Formula & Symmetry & Functional & net magnetic moment μ [μB/atom] \\
\hline
Mn2GaN & P63/mmc & r²SCAN & 0.00 \\
Ba2VSe4 & P21/m & r2SCAN+rVV10 & 0.14 \\
3R-NbS2 & - & r2SCAN+rVV10 & 0.00 \\
Ra2AmSbO6 & R-3m & r²SCAN & 0.60 \\
V6MnFe & P4/mmm & r²SCAN & 0.27 \\
Na4Np3PuTe8 & R-3m & r2SCAN+rVV10 & 1.06 \\
Ti2Au3 & P4/nmm & r²SCAN & 0.00 \\
Co2Ni3Pt2 & C2/m & r²SCAN & 1.00 \\